Computed values

Within DFT (r2SCAN), AgZrNO in P4/mmm is found to have a volume of 12.3 Å³/atom. Within PET-OMat-S (machine-learned potential), Ta5CoSi2 in P-4m2 is found to have a volume of 15.9 Å³/atom.